First-principles data

bare alpha-quartz SiO2 (0001) with bridging-oxygen (siloxane) termination, reaction WF6 → WF5* + F* (dissociative adsorption), computational cell spanning 1.44 nm^2; r²SCAN+rVV10 (remark: not checked against measurements); adsorption energy E_ads of the reactant (negative = exothermic): -0.27 eV; reaction energy from separated reactants to product at the most stable site found: 1.30 eV
BaF2(111) facet, ligand transfer F* + AlCl(CH3)2 → CH3* + AlFCl(CH3), which hands CH3 to a top Ba atom (originally bonded to 7 F), in-plane supercell area: 1.48 nm2; RPBE//r²SCAN+rVV10 (remark: not checked against measurements); E_ads before reaction (negative = bound): -1.04 eV; reaction energy from the separated reactants to the separated products: 1.31 eV; reaction energy with products still adsorbed, relative to the separated reactants: -0.02 eV; energy of the desorbed gaseous product relative to its adsorbed state: 1.33 eV
bare Pd(111) facet, reaction N2H4 → NH2* + NH2* (dissociative adsorption), 1.05 nm² simulation cell; RPBE//r²SCAN+rVV10 (remark: not checked against measurements; its electronic state is in doubt); E_ads before reaction (negative = bound): -0.49 eV; energy of the product relative to the separated reactants: -0.89 eV
bare bixbyite Sc2O3(111), ligand transfer O* + CCl4 → O-CCl3* + Cl*, which hands Cl to a top Sc atom (originally bonded to 5 O), 1.67 nm² cell; ωB97M-V//r²SCAN+rVV10 (remark: not checked against measurements); E_ads before reaction (negative = bound): -0.90 eV